DFT results

crystal	space group	system	theory	remark	ΔEf [eV]
AsLa8Si5	I-4, #82	neutral point defect Xe_i, 28-atom cell, from the pure elements	DFT-HSE06	doubtful: it includes the strain energy of another functional's geometry	4.18
MoV6W	Amm2, #38	neutral point defect Va_Mo, 32-atom cell, from the pure elements	DFT-PBEsol	-	3.59
BaCuGa3	I4mm, #107	neutral point defect O_i, 25-atom cell, from the pure elements	DFT-PBEsol	-	-2.44
Ge2PdRuSr	I-4m2, #119	neutral point defect v_Ge, 25-atom cell, from the pure elements	DFT-PBEsol	-	2.91
MoSSe7W3	Pm, #6	neutral point defect v_W (site 2 of 3), 24-atom cell, from the pure elements	MS-B86bl	doubtful: it includes the strain energy of another functional's geometry	4.74
F5MnSc	C2/c, #15	neutral point defect v_F (site 1 of 3), 28-atom cell, from the pure elements	DFT-HSE06	doubtful: it includes the strain energy of another functional's geometry	6.49
Hf5ZrN4O6	Cm	neutral Hf vacancy (site 4 of 5), 32-atom cell, from the pure elements	MACE-MPA-0 (machine-learned potential)	-	10.07
Ag6CaLa2	P6/mmm, #191	neutral point defect Ag_i, 27-atom cell, from the pure elements	DFT-PBEsol	-	0.18
AlNaSe2	I-42d, #122	neutral point defect v_Se, 32-atom cell, from the pure elements	DFT-PBEsol	-	2.73
MgSe2	R-3m, #166	neutral point defect Se_Mg, 24-atom cell, Se-rich	PET-OMAD-S (machine-learned potential)	doubtful: the cell's symmetry or starting geometry may have kept it from a lower structure	1.30
Lu5Sn3O	Fmmm	neutral Lu vacancy (site 1 of 3), 36-atom cell, from the pure elements	DFT-r2SCAN	-	1.78
BaGeO6Os	P312, #149	neutral point defect Cu_i, 27-atom cell, from the pure elements	DFT-r2SCAN	-	0.24
Mo2Se7TeV2	Cm, #8	neutral point defect H_i, 24-atom cell, from the pure elements	vdW-DF2	doubtful: it includes the strain energy of another functional's geometry	0.17
Bi2HfMgNi2	Fdd2, #43	neutral point defect Hf_Bi, 24-atom cell, from the pure elements	DFT-r2SCAN	-	1.73
HfOsP	P31m	neutral Os vacancy, 27-atom cell, from the pure elements	DFT-HSE06	doubtful: it includes the strain energy of another functional's geometry	1.12
Sb2Se	P-3m1, #164	neutral point defect Sb_Se (6-fold site), 36-atom cell, Sb-rich	optB88-vdW	doubtful: it includes the strain energy of another functional's geometry	0.65
Al2Ni2Y	I4/mmm, #139	neutral point defect Al_Ni (4-fold site), 30-atom cell, from the pure elements	PET-OMat-S (machine-learned potential)	-	0.42
Ge4Si3	Cm, #8	neutral point defect Li_i, 42-atom cell, Ge-rich	optB86b-vdW	doubtful: it includes the strain energy of another functional's geometry	0.37
AlAu2Mg3Y3	P-62m, #189	neutral point defect Mg_i, 27-atom cell, from the pure elements	SevenNet-0 (machine-learned potential)	-	1.96
Au2CuZn4	R-3m, #166	neutral point defect Cu_Zn (13-fold site), 28-atom cell, from the pure elements	DFT (LDA)	doubtful: it includes the strain energy of another functional's geometry	0.37
HgB2SnO6	R-3	neutral B-on-Hg antisite, 40-atom cell, from the pure elements	DFT-r2SCAN	-	0.14
InNi6Sb	P-6m2, #187	neutral point defect Sb_Ni (site 1 of 2), 24-atom cell, from the pure elements	DFT-r2SCAN	-	1.78
AlY2Zn	Amm2, #38	neutral point defect Y_i, 24-atom cell, from the pure elements	DFT (LDA)	doubtful: it includes the strain energy of another functional's geometry	0.99
Ta3W13	Amm2	neutral C interstitial, 32-atom cell, Ta-rich	DFT-HSE06	doubtful: it includes the strain energy of another functional's geometry	1.07
Au3O6Tl	C2/m, #12	neutral point defect He_i, 30-atom cell, from the pure elements	MS0	doubtful: it includes the strain energy of another functional's geometry	0.54
SrCrF4	I4/mcm	neutral Cr-on-Sr antisite, 24-atom cell, from the pure elements	DFT-r2SCAN	-	5.76
Ag5In2Sn	Pmmm, #47	neutral point defect v_Ag (site 2 of 4), 32-atom cell, from the pure elements	DFT-PBEsol	-	0.14
BaAgBi	P-6m2	neutral Kr interstitial, 24-atom cell, from the pure elements	DFT-HSE06	doubtful: it includes the strain energy of another functional's geometry	2.59
In2SSe3Zn	P1, #1	neutral point defect Se_S, 35-atom cell, from the pure elements	SOGGA	doubtful: it includes the strain energy of another functional's geometry	0.08
HfNiCuIn	P-3m1	neutral Hf-on-Cu antisite, 32-atom cell, from the pure elements	TM	doubtful: it includes the strain energy of another functional's geometry	2.01
Cu4Hf3Sn4	I-42m, #121	neutral point defect v_Hf (site 2 of 2), 33-atom cell, from the pure elements	DFT (LDA)	doubtful: it includes the strain energy of another functional's geometry	3.06
beta-ytterbium orthoborate	-	neutral point defect v_Yb, 40-atom cell, from the pure elements	PET-OMat-S+D3(BJ) (machine-learned potential)	-	14.99